Calculated properties

According to SCAN+rVV10, a (110)-oriented surface of ScRh4 (space group I4/m) (4.3 Å thick film) has a density of states N(E) averaged over approximately EF ± 0.2 eV of 1.355 states/eV per atom.
At the PBEsol level, a (110)-oriented surface of Pt4Ni5 (space group C2/m) (6.7 Å thick film) shows a density of states N(E) averaged over approximately EF ± 0.2 eV of 1.593 states/eV per atom, a spin polarization near EF of -67.44 % and a max. atomic spin moment ms of 0.893 μB.
At the PBEsol level, a (10-11)-oriented surface of TaCo6Ge6 (space group P6/mmm) (7.5 Å thick film) shows a density of states N(E) averaged over approximately EF ± 0.2 eV of 0.750 states/eV per atom.
At the r²SCAN+rVV10 level, a (10-10)-oriented surface of copper germanide (space group P6_3/mmc) (13.6 Å thick film) shows a density of states N(E) averaged over approximately EF ± 0.2 eV of 0.327 states/eV per atom.
At the HSE06 level, a (10-10)-oriented surface of Sc2Pd3Al (space group P-3m1) (3.9 Å thick film) shows a density of states N(E) averaged over approximately EF ± 0.2 eV of 0.545 states/eV per atom.
At the PBEsol level, a (110)-oriented surface of Zr2NbAu (space group P4/mmm) (7.3 Å thick film) shows a density of states N(E) averaged over approximately EF ± 0.2 eV of 1.238 states/eV per atom.
According to vdW-DF3-opt1, As3Se4 (space group R-3m) has a density of states N(E) averaged over approximately EF ± 0.2 eV of 0.445 states/eV per atom.
According to optB88-vdW, PtNi3 (space group I4/mmm) has a density of states N(E) averaged over approximately EF ± 0.2 eV of 1.613 states/eV per atom, a spin polarization near EF of -64.67 % and a max. atomic spin moment ms of 0.662 μB.
According to r²SCAN, BaAgZn2 (space group R-3m) has a density of states N(E) averaged over approximately EF ± 0.2 eV of 0.628 states/eV per atom and a ⟨vF⟩ of 5.334 10⁵ m/s.
According to rVV10, a (100)-oriented surface of NpPd2Si2 (space group I4/mmm) (6.0 Å thick film) (remark: not the ground state) has a density of states N(E) averaged over approximately EF ± 0.2 eV of 0.875 states/eV per atom, a spin polarization near EF of 26.03 % and a max. atomic spin moment ms of 3.771 μB.
At the r²SCAN+D3(BJ)-ATM level, the (10-10) surface of LaPdHg (space group P-62m) (20.0 Å film) shows a density of states N(E) averaged over approximately EF ± 0.2 eV of 0.728 states/eV per atom.
At the LDA level, a (11-20)-oriented surface of V4AlC2P (space group P-6m2) (7.4 Å thick film) shows a density of states N(E) averaged over approximately EF ± 0.2 eV of 0.860 states/eV per atom.